First-principles data

Formula	Symmetry	System	Method	Remark	Result
monoclinic Bi4ZnO9	P2/c	-	DFT-HSE06	-	volume 14.4 Å³ per atom
CaPdIn	Pnma	-	r2SCAN+rVV10, for the best-conducting or the mean polarisation	above a zero of ε1 at 6.33 eV that is too damped to count	energy of the lowest plasmon for the best-conducting or the mean polarisation 10.91 eV
rhombohedral SiTe	R3m	temperature: 300	Boltzmann equation in r2SCAN+rVV10	-	mean width of the phonons, as a share of their frequency, at 300 K by the Boltzmann equation in r2SCAN 2.09 %; share of the lattice thermal conductivity that is tunnelling between modes at 300 K by the Boltzmann equation in r2SCAN 1.64 %
monoclinic GdCuS2(102) slab	P2_1/c	-	DFT-r2SCAN	-	surface energy 0.51 J/m²
tetragonal CdZn4O5	I-4m2	-	HISS	-	calculated band gap by HISS 2.72 eV; calculated excess of the least direct gap over the band gap by HISS 0.00 eV
tetragonal InGaN2	I-42d	-	r2SCANh	-	formation energy -0.35 eV per atom
tetragonal CuGaGeTe4	I-4	-	AMSET without the carriers' screening of phonons (r2SCAN's bands fitted to HSE06's, with spin-orbit coupling)	-	Seebeck coefficient with 10¹⁹ holes per cm³ at 600 K by AMSET 351 μV/K; rate at which polar phonons scatter holes in the pure crystal at 600 K 31.2 per ps
OsSn	P213	temperature: 300	self-consistent phonons (a learned potential corrected by r2SCAN, on DFT's structure as the potential relaxed it when warm)	-	lowest static frequency in the superlattice at 300 K by SCPH in a potential corrected to r2SCAN 42 cm⁻¹; static frequency of the softest mode that doubles the cell at 300 K by SCPH in a potential corrected to r2SCAN 61 cm⁻¹; static frequency of the lowest optical mode at Γ at 300 K by SCPH in a potential corrected to r2SCAN 72 cm⁻¹; static frequency of the lowest optical mode at Γ, if it's polar, at 300 K by SCPH in a potential corrected to r2SCAN 72 cm⁻¹; anharmonicity σ, with zero-point motion, at 300 K by SCPH in a potential corrected to r2SCAN 0.19; volume at 300 K by SCPH in a potential corrected to r2SCAN 17.53 Å³ per atom
tetragonal FeAlSi	I4mm	-	DFT-r2SCAN	-	shear modulus 105 GPa; Young's modulus 259 GPa
monoclinic TiW2O8	C2/c	-	the Bethe-Salpeter equation for an X-ray absorption spectrum (on r2SCAN's bands)	at one of O's 4 sites	cross-section at the first peak of the O K edge by the Bethe-Salpeter equation 2.29 Mb
tetragonal Ni6BeSi	P4/mmm	-	DFT-r2SCAN	-	bulk modulus 225 GPa
tetragonal LiHgVO4	P-42_1m	-	r2SCAN+rVV10	-	bulk modulus 67 GPa